DFT results

compound	method	remark	result
CuPd(110) on SrF2(111) (fluorite structure)	r²SCAN+rVV10 with HSE06 band edges	-	Ec − EF at the interface 3.84 eV
tetragonal Hf₂Ge(211) contact on hexagonal BaNiO₃(112̄0)	r²SCAN+rVV10 with HSE06 band edges	this method failed a lab check: a barrier's change between two metals on one substrate	Ec − EF at the interface 0.43 eV; EF − Ev at the interface 2.77 eV
cubic RuAl(110) contact on SiO₂(100) [P4₁2₁2]	r²SCAN+rVV10 with HSE06 band edges	this method failed a lab check: a barrier's change between two metals on one substrate	Ec − EF at the interface 3.39 eV; EF − Ev at the interface 4.16 eV
delafossite PtCoO₂(0001) contact on tetragonal SnO₂(101)	r²SCAN+rVV10 with HSE06 band edges	this method failed a lab check: a barrier's change between two metals on one substrate	Ec − EF at the interface 1.25 eV; EF − Ev at the interface 1.60 eV